DFT results

Task: estimate the HSE06-D3(BJ)//r2SCAN+rVV10 result for the reaction O-Ta(NMe2)4* + OH → O-Ta(NMe2)3(OH)* + NMe2 (ligand's substitution by a radical; following O-H* + Ta(NMe2)5 → O-Ta(NMe2)4* + HNMe2; the grafted Ta is bonded to one O of the surface) on α-cristobalite SiO2(101) with 4.9 single silanols per nm² (1.63 nm² cell) (remark: not checked against measurements; a lower path may exist; the saddle may be that of another motion).
Answer: ΔE_TS with reactants at infinite separation as reference -1.74 eV and activation energy of the reverse reaction starting from an intermediate 0.35 eV